DFT results

Cs2SrCrCl6 (I4/mmm) | r2SCAN+U+rVV10 | hole mass (in the ab plane): 16 m_e | hole mass (along c): 0.87 m_e
Li3USn2Se6 (C2/m) | r²SCAN | hole mass (at 2° from a): 0.49 m_e | hole mass (along b): 0.68 m_e | hole mass (at 2° from the normal to the ab plane): 3.0 m_e
Tl2SrPu3O12 (C2/m) | r²SCAN | hole mass (along b): 3.8 m_e | hole mass (along c): 9.1 m_e
BaZrBr6 (C2/m) | r2SCAN+rVV10 | hole mass (along b): 0.91 m_e | hole mass (at 18° from the normal to the ab plane): 3.3 m_e | hole mass (at 18° from a): 6.3 m_e
hexagonal LiZnSb (P63mc) | r²SCAN | hole mass (in the ab plane): 0.73 m_e | hole mass (along c): 0.10 m_e
BaMgFeF7 (P2_1/c) | r2SCAN+U | hole mass (at 8° from [10−1]): 30 m_e
WO3 (P2_1/c) | r²SCAN | hole mass (at 2° from the normal to the bc plane): 0.99 m_e | hole mass (at 2° from c): 1.4 m_e
C26H16N8O4 (P-1) | r2SCAN+rVV10 | hole mass (at 22° from a): 1.7 m_e | hole mass (at 13° from [1−10]): 8.1 m_e | hole mass (at 13° from the normal to the ab plane): 22 m_e
Li2AgRhF8 (Cmmm) | r²SCAN | hole mass (along c): 2.3 m_e | hole mass (along a): 2.6 m_e
GdErO2Se (P3m1) | r²SCAN | hole mass (in the ab plane): 0.58 m_e | hole mass (along c): 4.5 m_e
KAgSO4 (P31c) | r²SCAN | hole mass (in the ab plane): 2.0 m_e
Ca(OH)2 (C2/c) | r²SCAN | hole mass (at 7° from the normal to the ab plane): 1.3 m_e | hole mass (at 7° from a): 8.3 m_e | hole mass (along b): 8.4 m_e